Computed values

When the Sr–Mo pair (neutral atoms, isolated) (lowest electronic state found, interaction energy divided by the bare nuclear Coulomb repulsion) is calculated with scalar-relativistic r²SCAN (remark: not checked against measurements), the screening function at r = 2.4 Å is 5.83e-05, the screening function at r = 2.6 Å is 2.53e-05, the screening function at r = 2.8 Å is -1.26e-05 and the screening function at r = 3 Å is -5.31e-05. We ran scalar-relativistic r²SCAN on the Ni–Pd pair (neutral atoms, isolated) (lowest electronic state found, interaction energy divided by the bare nuclear Coulomb repulsion) (remark: not checked against measurements) and found that its screening function at r = 1.3 Å is 0.00202, its screening function at r = 1.4 Å is 0.00128, its screening function at r = 1.5 Å is 0.000769, its screening function at r = 1.6 Å is 0.000404, its screening function at r = 1.8 Å is -1.76e-05 and its screening function at r = 2 Å is -0.000206. When the Na–Sb pair (neutral atoms, isolated) (lowest electronic state found, interaction energy divided by the bare nuclear Coulomb repulsion) is calculated with scalar-relativistic r²SCAN (remark: not checked against measurements), the screening function at r = 1.8 Å is 0.00110, the screening function at r = 2 Å is 0.000543, the screening function at r = 2.2 Å is 0.000133, the screening function at r = 2.4 Å is -0.000160 and the screening function at r = 2.6 Å is -0.000338. We ran scalar-relativistic r²SCAN on an isolated pair of neutral Cr and Bi atoms (lowest electronic state found, the interaction energy over the bare nuclei's repulsion) (remark: not checked against measurements) and found that its screening function at r = 0.7 Å is 0.0195, its screening function at r = 0.8 Å is 0.0134, its screening function at r = 0.9 Å is 0.00957 and its screening function at r = 1 Å is 0.00698. We ran scalar-relativistic r²SCAN on the Sr–Bi pair (neutral atoms, isolated) (lowest electronic state found, interaction energy divided by the bare nuclear Coulomb repulsion) (remark: not checked against measurements) and found that its screening function at r = 0.8 Å is 0.0130, its screening function at r = 0.9 Å is 0.00912 and its screening function at r = 1 Å is 0.00652. We ran scalar-relativistic r²SCAN on the Na–Ta pair (neutral atoms, isolated) (lowest electronic state found, interaction energy divided by the bare nuclear Coulomb repulsion) (remark: not checked against measurements; lacks spin-orbit coupling, which matters here) and found that its screening function at r = 0.9 Å is 0.0109, its screening function at r = 1 Å is 0.00801, its screening function at r = 1.1 Å is 0.00593, its screening function at r = 1.2 Å is 0.00426, its screening function at r = 1.3 Å is 0.00303 and its screening function at r = 1.4 Å is 0.00217. We ran scalar-relativistic r²SCAN on the Ag–Os pair (neutral atoms, isolated) (lowest electronic state found, interaction energy divided by the bare nuclear Coulomb repulsion) (remark: not checked against measurements; lacks spin-orbit coupling, which matters here) and found that its screening function at r = 1.1 Å is 0.00346, its screening function at r = 1.2 Å is 0.00239, its screening function at r = 1.3 Å is 0.00166, its screening function at r = 1.4 Å is 0.00114, its screening function at r = 1.5 Å is 0.000784 and its screening function at r = 1.6 Å is 0.000536. When the Pd–Sn pair (neutral atoms, isolated) (lowest electronic state found, interaction energy divided by the bare nuclear Coulomb repulsion) is calculated with scalar-relativistic r²SCAN (remark: not checked against measurements), the screening function at r = 1.4 Å is 0.00184, the screening function at r = 1.5 Å is 0.00121, the screening function at r = 1.6 Å is 0.000761, the screening function at r = 1.8 Å is 0.000213, the screening function at r = 2 Å is -5.05e-05 and the screening function at r = 2.2 Å is -0.000165. We ran scalar-relativistic r²SCAN on the Tc–Hf pair (neutral atoms, isolated) (lowest electronic state found, interaction energy divided by the bare nuclear Coulomb repulsion) (remark: not checked against measurements; r2SCAN's free Tc atom has a configuration that isn't the lowest in CCSD(T); lacks spin-orbit coupling, which matters here) and found that its screening function at r = 1.1 Å is 0.00301, its screening function at r = 1.2 Å is 0.00193, its screening function at r = 1.3 Å is 0.00119, its screening function at r = 1.4 Å is 0.000687, its screening function at r = 1.5 Å is 0.000350 and its screening function at r = 1.6 Å is 0.000130. We ran scalar-relativistic r²SCAN on the Ca–Tc pair (neutral atoms, isolated) (lowest electronic state found, interaction energy divided by the bare nuclear Coulomb repulsion) (remark: not checked against measurements; r2SCAN's free Tc atom has a configuration that isn't the lowest in CCSD(T)) and found that its screening function at r = 1.5 Å is 0.00115, its screening function at r = 1.6 Å is 0.000671, its screening function at r = 1.8 Å is 0.000178, its screening function at r = 2 Å is -6.99e-05 and its screening function at r = 2.2 Å is -0.000194. We ran scalar-relativistic r²SCAN on the Ga–W pair (neutral atoms, isolated) (lowest electronic state found, interaction energy divided by the bare nuclear Coulomb repulsion) (remark: not checked against measurements; lacks spin-orbit coupling, which matters here) and found that its screening function at r = 1 Å is 0.00515, its screening function at r = 1.1 Å is 0.00357, its screening function at r = 1.2 Å is 0.00247, its screening function at r = 1.3 Å is 0.00171, its screening function at r = 1.4 Å is 0.00118 and its screening function at r = 1.5 Å is 0.000806. When the Li–Lu pair (neutral atoms, isolated) (lowest electronic state found, interaction energy divided by the bare nuclear Coulomb repulsion) is calculated with scalar-relativistic r²SCAN (remark: not checked against measurements), the screening function at r = 0.9 Å is 0.0145, the screening function at r = 1 Å is 0.0105, the screening function at r = 1.1 Å is 0.00763, the screening function at r = 1.2 Å is 0.00554, the screening function at r = 1.3 Å is 0.00405 and the screening function at r = 1.4 Å is 0.00299. When the Be–Cl pair (neutral atoms, isolated) (lowest electronic state found, interaction energy divided by the bare nuclear Coulomb repulsion) is calculated with scalar-relativistic r²SCAN (remark: not checked against measurements), the screening function at r = 1.3 Å is 0.00151, the screening function at r = 1.4 Å is -0.00216 and the screening function at r = 1.5 Å is -0.00474. We ran scalar-relativistic r²SCAN on the Be–B pair (neutral atoms, isolated) (lowest electronic state found, interaction energy divided by the bare nuclear Coulomb repulsion) (remark: not checked against measurements) and found that its screening function at r = 0.05 Å is 0.754, its screening function at r = 0.07 Å is 0.682, its screening function at r = 0.1 Å is 0.598, its screening function at r = 0.125 Å is 0.540, its screening function at r = 0.15 Å is 0.491 and its screening function at r = 0.2 Å is 0.406. We ran scalar-relativistic r²SCAN on the Mg–P pair (neutral atoms, isolated) (lowest electronic state found, interaction energy divided by the bare nuclear Coulomb repulsion) (remark: not checked against measurements) and found that its screening function at r = 1.5 Å is 0.00499, its screening function at r = 1.6 Å is 0.00349, its screening function at r = 1.8 Å is 0.00125, its screening function at r = 2 Å is 2.42e-05 and its screening function at r = 2.2 Å is -0.000496. When an isolated pair of neutral Ge and Tc atoms (lowest electronic state found, the interaction energy over the bare nuclei's repulsion) is calculated with scalar-relativistic r²SCAN (remark: not checked against measurements; r2SCAN's free Tc atom has a configuration that isn't the lowest in CCSD(T)), the screening function at r = 1.6 Å is 0.000570, the screening function at r = 1.8 Å is -4.6e-06 and the screening function at r = 2 Å is -0.000277. We ran scalar-relativistic r²SCAN on the C–Ba pair (neutral atoms, isolated) (lowest electronic state found, interaction energy divided by the bare nuclear Coulomb repulsion) (remark: not checked against measurements) and found that its screening function at r = 0.45 Å is 0.0874, its screening function at r = 0.5 Å is 0.0722, its screening function at r = 0.6 Å is 0.0497, its screening function at r = 0.7 Å is 0.0353, its screening function at r = 0.8 Å is 0.0256 and its screening function at r = 0.9 Å is 0.0184. We ran scalar-relativistic r²SCAN on the Mn–Pt pair (neutral atoms, isolated) (lowest electronic state found, interaction energy divided by the bare nuclear Coulomb repulsion) (remark: not checked against measurements) and found that its screening function at r = 0.3 Å is 0.114, its screening function at r = 0.35 Å is 0.0885, its screening function at r = 0.4 Å is 0.0686, its screening function at r = 0.45 Å is 0.0540, its screening function at r = 0.5 Å is 0.0432 and its screening function at r = 0.6 Å is 0.0282. We ran scalar-relativistic r²SCAN on the Ag–I pair (neutral atoms, isolated) (lowest electronic state found, interaction energy divided by the bare nuclear Coulomb repulsion) (remark: not checked against measurements) and found that its screening function at r = 1.4 Å is 0.00179, its screening function at r = 1.5 Å is 0.00121, its screening function at r = 1.6 Å is 0.000802, its screening function at r = 1.8 Å is 0.000293, its screening function at r = 2 Å is 2.64e-05 and its screening function at r = 2.2 Å is -0.000109. We ran scalar-relativistic r²SCAN on the In–Ir pair (neutral atoms, isolated) (lowest electronic state found, interaction energy divided by the bare nuclear Coulomb repulsion) (remark: not checked against measurements; lacks spin-orbit coupling, which matters here) and found that its screening function at r = 1.8 Å is 0.000207, its screening function at r = 2 Å is 9.15e-06, its screening function at r = 2.2 Å is -8.13e-05 and its screening function at r = 2.4 Å is -0.000126. We ran scalar-relativistic r²SCAN on the Cd–Lu pair (neutral atoms, isolated) (lowest electronic state found, interaction energy divided by the bare nuclear Coulomb repulsion) (remark: not checked against measurements) and found that its screening function at r = 0.9 Å is 0.00727, its screening function at r = 1 Å is 0.00500, its screening function at r = 1.1 Å is 0.00351, its screening function at r = 1.2 Å is 0.00250, its screening function at r = 1.3 Å is 0.00180 and its screening function at r = 1.4 Å is 0.00130. We ran scalar-relativistic r²SCAN on an isolated pair of neutral In and Te atoms (lowest electronic state found, the interaction energy over the bare nuclei's repulsion) (remark: not checked against measurements) and found that its screening function at r = 0.8 Å is 0.0158, its screening function at r = 0.9 Å is 0.0114, its screening function at r = 1 Å is 0.00801, its screening function at r = 1.1 Å is 0.00560, its screening function at r = 1.2 Å is 0.00391 and its screening function at r = 1.3 Å is 0.00274. We ran scalar-relativistic r²SCAN on the Ti–Pb pair (neutral atoms, isolated) (lowest electronic state found, interaction energy divided by the bare nuclear Coulomb repulsion) (remark: not checked against measurements) and found that its screening function at r = 0.7 Å is 0.0207, its screening function at r = 0.8 Å is 0.0143 and its screening function at r = 0.9 Å is 0.0101. We ran scalar-relativistic r²SCAN on the C–Pb pair (neutral atoms, isolated) (lowest electronic state found, interaction energy divided by the bare nuclear Coulomb repulsion) (remark: not checked against measurements) and found that its screening function at r = 0.5 Å is 0.0571, its screening function at r = 0.6 Å is 0.0386 and its screening function at r = 0.7 Å is 0.0262.